Simulation summary

Compound	Case	Theory	Shortest Al-Cu distance from the solute [Å]	Bader charge of the Al solute [e]	Voronoi volume of the Al solute [Å³]
Al solute atom at the [001] symmetric tilt Σ5 (210) grain boundary in face-centred cubic Cu	most stable site, one solute atom per 0.86 nm²	r2SCAN	2.63	1.44	13.6